Simulation summary

[r²SCAN] 4H-SiC in P6_3mc, S_C center, h configuration on the C sublattice, M(q = +1) = 1 μ_B, M(q = 0) = 0 μ_B (remark: this method missed its lab check): transition level above valence band (+1/0) = 2.36 eV, transition level below conduction band (+1/0) = 0.25 eV [observed: SiC (4H, P63mc): defect level below the conduction band 410 meV (for S, donor, deeper level, assigned to cubic site, Hall effect)]
[scalar-relativistic r2SCAN] Mg–Sr pair (neutral atoms, isolated), lowest-energy electronic solution found: energy of the next electron configuration found above the lowest (1 Å apart) = 0.15 eV, energy of the next electron configuration found above the lowest (1.1 Å apart) = 0.06 eV, energy of the next electron configuration found above the lowest (1.2 Å apart) = 0.15 eV, energy of the next electron configuration found above the lowest (1.3 Å apart) = 0.60 eV, energy of the next electron configuration found above the lowest (1.4 Å apart) = 0.81 eV, energy of the next electron configuration found above the lowest (1.5 Å apart) = 0.85 eV
[PBEsol ΔSCF on r2SCAN+rVV10 geometries] bare C54-TiSi2(001), surface Si atom (bonded to 4 Ti and Si, and to Hf of the adsorbate; level with the adsorbate-free surface's top heavy atom; one of 2 alike) beside intact adsorbed Hf(NMe2)4, coverage 0.64 per nm² (remark: its lab check passed, but had no case like this; the thin slab distorts; the surface is metastable, as it has a lower form): core-level Si 2p3/2 binding energy (from the Fermi level, calibrated to one measured line) = 99.20 eV, core-level Si 2p3/2 binding-energy shift (relative to the substrate's own line) = 0.04 eV
[ωB97X-D3(BJ)] gaseous GaHFCl, name: chlorofluorohydridogallium: Hirshfeld charge on the Ga atom = 0.58 e, Hirshfeld charge on the H atom = -0.07 e, Hirshfeld charge on the F atom = -0.31 e, Hirshfeld charge on the Cl atom = -0.20 e
[DD-PBE0] F on O's site in amorphous In-Zn oxide (In:Zn = 1:3), at an O site originally bonded to Zn at 2.02 Å, In at 2.11 Å, In at 2.11 Å, In at 2.45 Å, Fermi level at the conduction band minimum, against ½F2 and ½O2 (remark: a learned potential made the glass; not checked against measurements; one site in one model): formation energy (charge +1) = -1.03 eV
[r²SCAN] a-InGaZnO4:H_i, realization no. 4 of the 168-atom cell (remark: a learned potential made the glass; not checked against measurements; the RPA puts such levels lower in energy): transition level below conduction band (+1/-1, between each charge's most stable site, counting only the hydride at -1) = -1.03 eV
[r2SCAN+rVV10 on rescaled rev-vdW-DF2 geometries] Ti_Cu in Cu(111) (site depth 4.1 Å) (remark: the same calculation in rev-vdW-DF2 missed its lab check on pure metals): substitution energy (Ti taken from solid Ti, Cu returned to solid Cu) = 0.26 eV
[LAK on r2SCAN geometries] amorphous mixed oxide of indium, gallium and zinc in the atomic proportions 2:1:1, O atom (bonded to 3 In and 1 Ga at 1.87 to 2.34 Å), defect-free quenched configuration #6 (remark: such values missed their lab check; a learned potential made the glass): quadrupole coupling C_Q of ¹⁷O = -3.43 MHz